Calculated properties

Crystal; Space group; System; Method; Mean separation of the defect's hydrogen atom from 2 neighbouring tungsten atoms [Å]
2H-tungsten(IV) sulfide; P63/mmc, No. 194; (Cl_{S}–H_{i}) defect complex, 2H polytype, lattice fixed to experiment, defect charge -1, point group Cs; RPBE; 1.818